{"compound": "Co_Ti at the C54-TiSi2(010)/Si(001) interface", "system": "1.35×10¹⁴/cm²", "method": "r²SCAN", "remark": "another sort of site lies lower; an idealized interface; this method failed its lab check", "ΔSBH for electrons (doped − undoped) [eV]": 0.11}
{"compound": "orthorhombic Cs2Se3(010)/cubic BeTe(100) heterostructure", "method": "r2SCAN+rVV10 with HSE06 band edges", "band offset VBM(Cs2Se3) − VBM(BeTe) [eV]": -0.09, "band offset CBM(Cs2Se3) − CBM(BeTe) [eV]": -0.84}
{"compound": "TiAl(101) on ZrO2(111) (baddeleyite structure)", "method": "r2SCAN+rVV10 with HSE06 band edges", "Schottky barrier to the conduction band [eV]": 1.08}
{"compound": "orthorhombic WTe2(001)/cubic AlP(110)", "method": "r2SCAN+rVV10", "minimum distance across the interface d_min [Å]": 3.57, "dipole-induced potential shift at the interface [eV]": -0.19}
{"compound": "GaN–ZnxSr1−xO (x = 0.8) interface", "method": "r2SCAN with hybrid band edges", "remark": "a learned potential made the glass; this method failed a lab check: barrier for electrons", "electron tunneling barrier [eV]": -0.21}
{"compound": "monolayer GaSe on Mo(111)", "method": "r2SCAN+rVV10 with HSE06 band edges", "remark": "this method failed a lab check: a barrier's change between two contacts, against spectra", "Schottky barrier to the conduction band [eV]": 0.985, "Schottky barrier to the valence band [eV]": 2.003}
{"compound": "I-42d ZnSiAs2(110) on P-4m2 AlGaAs2(100) [zincblende (110)]", "method": "HSE", "remark": "not checked against measurements", "band offset VBM(ZnSiAs2) − VBM(AlGaAs2) [eV]": 0.13, "band offset CBM(ZnSiAs2) − CBM(AlGaAs2) [eV]": 0.05}
{"compound": "Ta3Nb on amorphous ZrO2", "method": "r²SCAN", "remark": "a learned potential made the glass", "Φ_m,vac (separated metal slab) [eV]": 3.968, "work of separation with slabs frozen at the interface geometry [J/m2]": 3.547}
{"compound": "hexagonal Ti(0001)/cubic NdB6(111)", "method": "r2SCAN+rVV10", "interface separation energy [J/m2]": 4.23, "minimum distance across the interface d_min [Å]": 2.39, "work function difference (Ti minus NdB6) [eV]": 0.59}
{"compound": "tetragonal Si3Ge(112) [diamond structure (110)]/tetragonal ZnGeAs2(110) heterostructure", "method": "r2SCAN+rVV10 with dielectric-dependent hybrid r2SCAN band edges", "remark": "not checked against measurements", "band offset VBM(Si3Ge) − VBM(ZnGeAs2) [eV]": -0.04, "band offset CBM(Si3Ge) − CBM(ZnGeAs2) [eV]": -0.22}
{"compound": "cubic ZnTe(100)/tetragonal MgSiAs2(101) heterostructure", "method": "r2SCAN+rVV10 with HSE06 band edges", "band offset VBM(ZnTe) − VBM(MgSiAs2) [eV]": -0.02, "band offset CBM(ZnTe) − CBM(MgSiAs2) [eV]": 0.26}
{"compound": "orthorhombic PtO2(100)/orthorhombic Ba2ZnAs2(010) heterostructure", "method": "r2SCAN+rVV10 with HSE06 band edges", "band offset VBM(PtO2) − VBM(Ba2ZnAs2) [eV]": -0.80, "band offset CBM(PtO2) − CBM(Ba2ZnAs2) [eV]": 0.20}
{"compound": "Pmmn Cu3Sn(100) on Pnma YFeO3(110)", "method": "r2SCAN+rVV10", "remark": "this method failed a lab check: work of separation", "interface separation energy [J/m2]": 0.92}
{"compound": "LuSi on top of Si(001), with As segregated at the interface", "method": "r²SCAN", "interfacial energy [J/m2]": 0.94}
{"compound": "La5Si3 on top of Ge(001)", "method": "r2SCAN with HSE06 band edges", "Schottky barrier to the conduction band [eV]": 0.42, "Schottky barrier to the valence band [eV]": 0.24}
{"compound": "Au(111) on Hf-ended orthorhombic perovskite-type SrHfO3(010)", "method": "r2SCAN+rVV10", "remark": "this method failed a lab check: a work of adhesion's change between two substrates", "work of interfacial separation per unit area [J/m2]": 0.98, "work of adhesion W_ad (at most 2γ_metal) [J/m2]": 0.98, "Young's contact angle [degrees]": 102}
{"compound": "interface of ZnxMg1−xS (x = 0.375) with AlP1−xSbx (x = 0.1875), strained to Ge (110)", "method": "HSE06 with spin–orbit coupling", "remark": "this method failed a lab check: barrier for electrons", "band offset CBM(AlP0.8125Sb0.1875) − CBM(Zn0.375Mg0.625S) [eV]": -0.294}
{"compound": "Fm-3m HfN(100) on Fm-3m MgO(100)", "method": "r2SCAN+rVV10", "remark": "this method failed a lab check: work of separation", "interface separation energy [J/m2]": 0.73}
{"compound": "aluminum indium arsenide AlInAs2", "space_group": "P-4m2", "method": "dielectric-dependent hybrid r2SCAN", "calculated E_g^SOC [eV]": 1.62}
{"compound": "tetragonal TaMoN(001)/tetragonal Sn(110)", "method": "r2SCAN+rVV10", "interface separation energy [J/m2]": 1.33, "minimum distance across the interface d_min [Å]": 2.95, "work function difference (TaMoN minus Sn) [eV]": -1.76}
{"compound": "1L-h-BN supported on Nb(100)", "method": "r2SCAN+rVV10 with HSE06 band edges", "Schottky barrier to the conduction band [eV]": 1.631, "Schottky barrier to the valence band [eV]": 3.99}
{"compound": "WNi4 on β-Ga2O3(001)", "method": "r2SCAN with HSE06 band edges", "remark": "this method failed its lab check", "Schottky barrier to the conduction band [eV]": 0.85, "Schottky barrier to the valence band [eV]": 3.34}
{"compound": "HfSiO4 with a Lu3Ba overlayer", "method": "r²SCAN", "remark": "a learned potential made the glass; this method failed a lab check: effective work function on HfO₂", "WF_eff [eV]": 3.621}
{"compound": "HfSiO4 with a crystalline Al3Mo overlayer", "method": "r²SCAN", "remark": "a learned potential made the glass", "Φ_m,vac (separated metal slab) [eV]": 4.301, "work of separation with slabs frozen at the interface geometry [J/m2]": 1.120}
{"compound": "Au(001) on spinel-type MgAl2O4(001)", "method": "r2SCAN+rVV10", "remark": "this method failed a lab check: a work of adhesion's change between two substrates", "work of interfacial separation per unit area [J/m2]": 0.75, "work of adhesion W_ad (at most 2γ_metal) [J/m2]": 0.75, "Young's contact angle [degrees]": 118}
{"compound": "NiAl(110) on SiO2(0001) (quartz type)", "method": "r2SCAN+rVV10 with HSE06 band edges", "Schottky barrier to the conduction band [eV]": 2.71}
{"compound": "cubic LaRh2(110) on top of tetragonal AgInTe2(110)", "method": "r2SCAN+rVV10 with HSE06 band edges", "remark": "this method failed a lab check: a barrier's change between two metals on one substrate", "Schottky barrier to the conduction band [eV]": -0.03, "Schottky barrier to the valence band [eV]": 0.83}
{"compound": "HfO2 with a CoNb overlayer", "method": "r2SCAN with HSE06 band edges", "remark": "a learned potential made the glass; doubtful", "Schottky barrier to the valence band [eV]": 4.065}
{"compound": "crystalline Tc on amorphous ZrO2 with 4.5 O/nm² between them", "method": "r2SCAN with HSE06 band edges", "remark": "a learned potential made the glass; doubtful", "Schottky barrier to the valence band [eV]": 3.522}
{"compound": "interface of ZnxCd1−xSe (x = 0.375) with CdS1−xSex (x = 0.4375), strained to InP (001)", "method": "HSE06 with spin–orbit coupling", "band offset CBM(CdS0.5625Se0.4375) − CBM(Zn0.375Cd0.625Se) [eV]": -0.179, "band offset VBM(Zn0.375Cd0.625Se) − VBM(CdS0.5625Se0.4375) [eV]": 0.258, "calculated bandgap of Zn0.375Cd0.625Se [eV]": 1.618, "calculated bandgap of CdS0.5625Se0.4375 [eV]": 1.697}
{"compound": "P-4m2 AlGaAs2(100) [zincblende (110)] on F-43m CdS(110)", "method": "HSE", "remark": "not checked against measurements", "band offset VBM(AlGaAs2) − VBM(CdS) [eV]": 1.26, "band offset CBM(AlGaAs2) − CBM(CdS) [eV]": 0.92}
{"compound": "LaRh2 on top of AlSb(110)", "method": "r2SCAN with HSE06 band edges", "remark": "this method failed its lab check", "Schottky barrier to the conduction band [eV]": 0.89, "Schottky barrier to the valence band [eV]": 0.68}